* BaNiF6 [R-3m]: HSE06 theoretical least direct gap 4.03 eV, theoretical band gap with spin-orbit coupling 4.03 eV
* BaMgO2 [No. 152]: HSE06 theoretical least direct gap 4.82 eV